Calculated properties

HSE06, on r2SCAN's cells predicts that CsBaSb (space group Pnma) has a HSE06 gap's slope with pressure of 164.3 meV per GPa.